DFT-r2SCAN gives Y2AgCuO4 [P-6m2] a distance to the next valence band of 0.21 eV.

r²SCAN+rVV10 gives Ba2Cd2As3 [C2/m] a distance to the next valence band of 0.39 eV.

DFT-r2SCAN gives Sr2LaSbO6 [P21/c] a distance to the next valence band of 0.00 eV.

r²SCAN+rVV10 gives AgGaTe3 [C2/c] a distance to the next valence band of 0.42 eV.

DFT-r2SCAN predicts that fergusonite LaNbO4 [C2/c] has a distance to the next valence band of 0.07 eV.

r²SCAN+rVV10 gives C16H15NO3 [P-1] a distance to the next valence band of 0.00 eV.

r²SCAN+rVV10 predicts that Na2AgNdI6 [R3] has a distance to the next valence band of 0.00 eV.

r²SCAN+rVV10 gives CsLi2LaI6 [R-3] a distance to the next valence band of 0.00 eV.

DFT-r2SCAN gives Ag2HgO4 [I4_1/a] a distance to the next valence band of 0.01 eV.

DFT-r2SCAN gives BaGa2O4 [Cc] a distance to the next valence band of 0.01 eV.

DFT-r2SCAN gives LiAlF4 [P2_1/c] a distance to the next valence band of 0.00 eV.

DFT-r2SCAN predicts that CaGa2As2O7 [R32] has a distance to the next valence band of 0.11 eV.

r²SCAN+rVV10 predicts that Na2Sn(OH)6 [R-3] has a distance to the next valence band of 0.16 eV.

DFT-r2SCAN gives Sn(SeO3)2 [P2_1/c] a distance to the next valence band of 0.09 eV.

DFT-r2SCAN predicts that Ag9GaSe6 [P2_13] has a distance to the next valence band of 0.00 eV.

r²SCAN+rVV10 gives CH6BeBr3P [Pc] a distance to the next valence band of 0.00 eV.